DFT results

HSE06 predicts that LiLa2NbO6 (P21/c) (+1% uniaxial strain along [001], other dimensions held) has a theoretical min. direct gap of 5.160 eV.